First-principles data

- cubic cobalt disilicide [Fm-3m, cubic], [100](001) slip, 1.30 Å between the planes across the cut, both in-plane directions elongated by 2%: LDA on r²SCAN geometries (remark: not checked against measurements) unstable stacking fault energy γ_usf with relaxation only normal to the slip plane 1908 mJ/m²
- SiMe3Cl adsorbed on diamond(100)-(2×1), with one H on each dimer atom, not dissociated, surface concentration 0.99E14 cm-2: RPBE-D3//r²SCAN+rVV10 (remark: not checked against measurements) Ead (negative values indicate attraction to the surface) -0.36 eV
- HfO2, polar orthorhombic phase (Pca21), (001) growth plane, -1% biaxial strain: GGA-PBEsol (remark: not checked against measurements) a-axis lattice constant 5.176 Å, b-axis lattice constant 4.968 Å, lattice parameter c 5.075 Å
- molybdenum incorporated at one Si lattice site 4.2 Å beneath the TaSi2(10-12) surface (Si-terminated): rev-vdW-DF2 (remark: this method missed its lab check on pure metals) substitution energy of Mo for Si relative to bulk Mo and bulk Si 2.11 eV
- a-Ga-Zn-O (cation ratio Ga:Zn = 1:2), Zn atom (bonded to 4 O at 1.91 to 2.07 Å), defect-free, melt-quenched sample 2: LAK on r²SCAN geometries (remark: such values missed their lab check; a learned potential made the glass) C_Q(⁶⁷Zn) -20.6 MHz
- N(CH3)2(ads) layer on ZrSi2(021) (Si-term., c < a < b), lateral cell area: 0.92 nm²: optB88-vdW//rev-vdW-DF2 (remark: not checked against measurements) mean energy of formation per adspecies at a surface density of 1.1 nm⁻², relative to CH4(g), NH3(g) and H2(g) 0.42 eV, mean energy of formation per adspecies at a surface density of 2.2 nm⁻², relative to CH4(g), NH3(g) and H2(g) 0.81 eV, mean energy of formation per adspecies at a surface density of 3.3 nm⁻², relative to CH4(g), NH3(g) and H2(g) 0.94 eV, mean energy of formation per adspecies at a surface density of 4.4 nm⁻², relative to CH4(g), NH3(g) and H2(g) 1.07 eV, mean energy of formation per adspecies at a surface density of 5.5 nm⁻², relative to CH4(g), NH3(g) and H2(g) 1.30 eV
- SiH3SiHSiH3 surface species on the mixed Ni–Si termination of NiSi(111) with cyclopentadienyl (Cp) preadsorbed at an areal density of 1.9 nm⁻², lateral cell area: 1.54 nm²: optB88-vdW//rev-vdW-DF2 (remark: the same calculation in rev-vdW-DF2 missed its lab check on clean surfaces; the clean surface's cell may differ in width) E_ads − E_ads(clean surface), positive if weaker -0.15 eV
- amorphous SiO2 with 4.1 OH per nm², C atom (in C2H2; bonded to H and C, and to O of the surface) of reacted C2H2 (inserted into a surface Si-O bond), coverage 0.69 per nm²: HSE06 ΔSCF on r²SCAN+rVV10 geometries (remark: its lab check passed, but had no case like this; one small patch, and a learned potential made the glass; the surface is metastable, as it has a lower form; other products may be lower) EB(C 1s) (adsorbate-free surface E_vac = 0, calibrated to one experimental line) 292.65 eV
- amorphous InGaZnO4, Ga atom (bonded to 4 O; 3.20 Å from the defect) at an O vacancy holding one H (charge -1; as H on metal; the missing O was bonded to 3 In and 1 Zn; nearest metals Zn at 1.6 Å, In at 2.0 Å, In at 2.3 Å, In at 2.5 Å and Ga at 3.6 Å): LAK on r²SCAN geometries (remark: such values missed their lab check; a learned potential made the glass; metals trap two of the electrons, and in HSE06 such forms are almost never as stable as charge +1) ⁷¹Ga quadrupole coupling constant (C_Q) -12.1 MHz
- biaxially strained (−3.0%) clean Ge(001)-(2×1), reaction SiH2Cl2(g) → SiHCl2* + H* (dissociative adsorption) at the two atoms of one dimer (bare Ge and bare Ge), lateral cell area of 2.41 nm²: transition-state theory on HSE06-D3(BJ)//r²SCAN+rVV10 (remark: r2SCAN+rVV10 missed its lab check on barriers) decadic logarithm of the rate per available site in 1/s, from the gas phase over the barrier, at 1 Torr and 300 °C 0.5, decadic logarithm of the rate per available site in 1/s, from the gas phase over the barrier, at 1 Torr and 400 °C 0.6, decadic logarithm of the rate per available site in 1/s, from the gas phase over the barrier, at 1 Torr and 500 °C 0.8, log10 of the rate coefficient in s⁻¹ for crossing the barrier out of the adsorbed state at 300 °C 6.4, log10 of the rate coefficient in s⁻¹ for crossing the barrier out of the adsorbed state at 400 °C 7.2, log10 of the rate coefficient in s⁻¹ for crossing the barrier out of the adsorbed state at 500 °C 7.8
- N2H4* → NH2NH* + H* on Mo(110) precovered with 7.1 NH/nm², lateral cell area: 1.12 nm²: optB88-vdW//rev-vdW-DF2 (remark: not checked against measurements; the layer rearranges into a lower form than its reference; the layer has a lower arrangement that the search missed; the search may have missed a lower arrangement of the layer) reaction energy for separately adsorbed reactants and products -1.17 eV
- clean (110)-oriented RuAl surface, Mo atom (bonded to 6 C, and to 2 Al of the surface) of intact adsorbed Mo(CO)6, surface coverage 1.00 nm⁻²: RPBE ΔSCF on r²SCAN+rVV10 geometries (remark: its lab check passed, but had no case like this; its calibration, in a metal, may not carry over; at best metastable, as a reacted form is lower; less sure for a transition metal in a compound) binding energy Eb of the molybdenum 3d5/2 level with respect to the Fermi energy after calibration to one experimental line 227.76 eV
- 4H-carborundum, O_i–Ti_Si, 4H polytype, charge -2, Cs symmetry, atom: the defect's O, with 3 Si and 1 Ti as neighbours: RPBE at r²SCAN's lattice highest local vibrational mode (LVM) frequency with only this atom allowed to move 658 cm⁻¹
- amorphous C96H54 (a-C:H, [H] = 36 at.%), one HF molecule, at the bottleneck of a single glass model, 17-ring of C atoms, centered 1.6 Å from the nearest atom of the undeformed glass, closest gas–glass pair F–H at 1.91 Å: transition-state theory on r²SCAN+rVV10 (remark: not checked against measurements; the glass is a bond-switching model; may hold only below about 10^2 Pa; uncertain by an order of magnitude or more; a real film may be far more permeable) log10 P at 25 °C for that cell (dilute-gas permeability P in mol/(m·s·Pa)) -26.4
- Hf on Mo's site in free-standing monolayer 2H-MoTe2: dielectric-dependent range-separated hybrid r²SCAN (remark: such values missed their lab check) (+/0) charge transition level above the VBM 0.22 eV, donor ionization energy (+/0) 1.68 eV, defect level ε(+1/0) with respect to the vacuum level -5.18 eV, acceptor ionization energy (0/-) 0.81 eV, (0/-) charge transition level below the CBM 1.09 eV, defect level ε(0/-1) with respect to the vacuum level -4.58 eV
- amorphous TiO2 film surface with an areal OH density of 4.1/nm², reaction OH* + aniline → NHPh* + H2O, in-plane cell area 1.46 nm², pressure of the gas 10 Pa: transition-state theory on HSE06-D3(BJ)//r²SCAN+rVV10 (remark: r2SCAN+rVV10 missed its lab check on sticking probabilities; one patch of a glass that a learned potential made) Arrhenius activation energy at 250 °C, relative to the adsorbed state 0.95 eV, log k (base 10, k in s⁻¹) for the surface reaction from the adsorbed state at 250 °C 3.4, log10 of the back-reaction rate constant in s⁻¹ at 250 °C 7.5, log10 of the reaction probability at 250 °C -1.8
- gas-phase ion-pair formation e⁻ + Cu(acac)(PF3) → Cu(acac)⁺ + PF3⁻ + e⁻, acac: acetylacetonato: ωB97M-V//ωB97X-D3(BJ) (remark: not checked against measurements; the double hybrid and the other functionals disagree) 0 K thermochemical threshold energy 9.42 eV
- clean TiN (100) facet, MoO2Cl2 adsorbed on a full inhibitor layer of butylphosphonic acid (bound by BuPO3H2 → PC4H10O3* + ½ H2; 5.6 per nm²), less one molecule per cell,, in-plane cell area 1.78 nm², pressure of the gas 10 Pa: transition-state theory on optB88-vdW//r²SCAN+rVV10 (remark: not checked against measurements; the adsorbed precursor is ionized, so this holds only at about one per cell; with estimated vibrations) lg θeq for molecular adsorption at 400 °C, with no reactions considered -6.9
- hydrogenated amorphous silicon (a-Si:H) containing 10% hydrogen (H12Si108 supercell), one N2 molecule: rev-vdW-DF2 on r²SCAN+rVV10 geometries (remark: not checked against measurements; a learned potential made the glass; for the intact gas, which may also react with the glass; may be too low, as a cell with no path isn't counted; in some cells the gas is partly an ion, which semilocal DFT favours) activation energy for permeation, from the gas phase to the top of the easiest path through the glass (median of 3 cells) 2.38 eV, migration barrier from the lowest-energy site to the highest saddle point on the most favorable path through the glass, median across 3 simulation cells 2.02 eV
- gas-phase dissociative electron attachment e⁻ + GeHMeCl → GeMeCl⁻ + H: r²SCAN-D4//ωB97X-D3(BJ) (remark: not checked against measurements) 0 K thermochemical threshold energy 0.84 eV
- a-Ga-Zn-O (cation ratio Ga:Zn = 2:1), O vacancy (charge +1; the missing O was bonded to 2 Ga and 1 Zn; nearest metals Zn at 1.6 Å, Ga at 1.7 Å, Ga at 3.1 Å, Ga at 3.3 Å and Ga at 3.3 Å): r²SCAN (remark: not checked against measurements; a learned potential made the glass; this form is never the stable one in HSE06) standard deviation of the complete electron paramagnetic resonance line shape from hyperfine coupling to indium, gallium and hydrogen nuclei 53.3 mT, rms width of the whole ESR spectrum from In, Ga and H hyperfine coupling with the dominant nucleus omitted 6.1 mT, spin participation ratio (as a fraction of a cell of about 170 atoms) 0.041
- atomic H adsorbed on Al/Sc-terminated Al3Sc(111) precovered with 6.9 H per nm², 2.03 nm² cell: rev-vdW-DF2 (remark: the search may have missed a lower arrangement of the layer) shortest H-Al distance (adsorbate H, surface Al) 1.92 Å, shortest H-Sc distance (adsorbate H, surface Sc) 2.07 Å
- the reaction IrH(PF3)4(g) + 5/2 [AlI3]2(g) + 13 H2(g) → IrAl(s) + 4 AlF3(g) + 4 PH3(g) + 15 HI(g): RPBE//rev-vdW-DF2 (remark: this method missed its lab check, putting depositions too far uphill) reaction energy (electronic) 4.87 eV, thermodynamic driving force as ΔG of reaction at 200 °C, each gas at 1 bar -1.46 eV, thermodynamic driving force as ΔG of reaction at 300 °C, each gas at 1 bar -2.66 eV, thermodynamic driving force as ΔG of reaction at 400 °C, each gas at 1 bar -3.81 eV
- subsurface O interstitial at the Si-terminated IrSi(011) surface, axes b < a < c, 1.3 O atoms/nm², most stable site 2.15 to 4.3 Å deep: rev-vdW-DF2 (remark: a whole plane shifted sideways, so it may depend on the slab's size) maximum atomic displacement d_max in the host 0.54 Å, energy cost of distorting the host lattice 1.24 eV